Compound  Space group  System  Method  Distance from the Be atom to its nearest neighbour, As (charge -1) [Å]  Displacement of the Be atom from the lattice site (charge -1) [Å]
zinc-blende GaAs  F-43m, cubic  Be(Ga) center  r²SCAN  2.29  0.05
zinc-blende InAs  F-43m, cubic  Be(In) center  r2SCAN+rVV10  2.33  0.07